Calculated properties

LaTiN2 (P4/mmm) was studied in DFT-r2SCAN, where its mean density of states in a window of roughly ±0.2 eV centred on EF equals 0.348 states/eV per atom, its average Fermi velocity equals 3.392 10⁵ m/s, its direction-averaged Drude plasma frequency equals 3.025 eV, its intraband plasma frequency ωp (E ∥ ab) equals 1.950 eV, its unscreened plasma frequency along c equals 4.455 eV and its direction-averaged ρλ equals 23.86 10⁻¹⁶ Ω m².